DFT results

Task: estimate the PET-MAD-S 1.6 (machine-learned potential) result for RhCuAl2 (space group P3m1, #156).
Answer: elastic stiffness coefficient c44 52.60 GPa, Hill-averaged Poisson ratio 0.294, longitudinal sound velocity vl (polycrystalline) 5.548 km/s, S-wave velocity of the polycrystalline material 2.994 km/s and elastic-constant Debye temperature TD 413.2 K

Q: What does MACE-MPA-0 (machine-learned potential) give for RhNiAg2 (space group P4/mmm)?
A: The elastic stiffness coefficient c44 is 74.71 GPa, the Hill-averaged Poisson ratio is 0.329, the longitudinal sound velocity vl (polycrystalline) is 4.236 km/s, the S-wave velocity of the polycrystalline material is 2.138 km/s and the elastic-constant Debye temperature TD is 288.1 K.